Calculated properties

Ru2TiGe (space group Fm-3m) by DFT-r2SCAN => phonon mean free path at 50% cumulative lattice thermal conductivity at 300 K (BTE, r2SCAN) 29.3 nm, four-phonon scattering rate of heat-carrying phonons normalized to their total rate at 300 K (Boltzmann equation, r2SCAN functional) 8.0 %
orthorhombic beryllium silicon nitride (space group Pmc2_1, orthorhombic) by an optimally tuned hybrid => theoretical energy band gap 7.25 eV
hexagonal Rh4PbBi3 intermetallic (space group P-6m2, hexagonal) by DFT-PBEsol => density 12.61 g/cc, DOS at E_F 0.52 per eV per atom
triclinic N2 Nb2 O6 Ti1 Zr1 (space group P-1, triclinic) by DFT-r2SCAN => density 5.73 g/cc, decomposition energy (negative if stable) 31 meV atom⁻¹, cohesive energy 6.89 eV atom⁻¹